DFT results

CdI2-type MgI2 (space group P-3m1), (0001) surface by DD-RSH-CAM, with the vacuum from r2SCAN+rVV10 -> E_vac − E_VBM (DD-RSH-CAM, lowest-energy surface) 7.34 eV, EA (DD-RSH-CAM) 2.05 eV